Computed values

c-HfO2 (100) slab in vacuum (Fm-3m, 8 cation layers), pristine surface, fixed symmetry by one-shot HSE06 on r2SCAN+rVV10 orbitals and geometries (remark: this method missed its lab check; keeps its phase only while its symmetry is held; the k-mesh can miss a band edge) → bulk-referenced ionization potential (average of the two surfaces) 8.84 eV
free-standing Hf0.5Zr0.5O2 slab (parent phase: tetragonal P42/nmc, orientation: (110), cation layers: 12), Miller indices referred to a 3.6 × 3.6 × 5.2 Å cell, alternating Hf and Zr planes, clean surface by r2SCAN+rVV10 (remark: not checked against measurements; it may have no barrier to the lower form; only metastable; the k-mesh can miss a band edge) → surface ionization potential on the side where the vacuum level lies higher 7.52 eV, ionisation energy on the lower-vacuum-level side 7.32 eV, electron affinity referenced to the higher of the slab's two vacuum levels 3.55 eV, electron affinity (E_vac − E_C), lower-E_vac surface 3.35 eV, calculated bandgap energy (counting any surface states) 3.97 eV
slab model of the monoclinic ZrO2 (101) surface (P21/c, free-standing, 12 cation layers), clean slab by r2SCAN+rVV10 (remark: the same calculation in HSE06 missed its lab check; the k-mesh can miss a band edge) → bulk-referenced ionization potential (average of the two surfaces) 6.17 eV